| Formula | Symmetry | System | Functional | Result |
|---|---|---|---|---|
| YPd5Ag4 | Cmmm | (010) surface, slab: large | RPBE | O adsorption energy (RPBE) 2.17 eV |
| SrLaAlVO6 | I-4 | - | r2SCAN+U | average volume per atom 11.2 Å³ per atom |
| rhombohedral Co7La2 | - | - | r²SCAN | average volume per atom 15.4 Å³ per atom |
| Ge2IrNi | Pmn21, No. 31 | - | r²SCAN | magnetization M 0.00 μB per atom |